DFT results

Measurements on SrMoO3 (Pm-3m) find a formation enthalpy of -306 kcal/mol (298 K). At the r²SCAN level, orthorhombic strontium molybdate(IV) (Imma) shows a formation energy of -2.7 eV atom⁻¹.
At the SevenNet-0 (machine-learned potential) level, TaMo2CN2 (P-6m2) shows a formation energy of -0.5 eV atom⁻¹.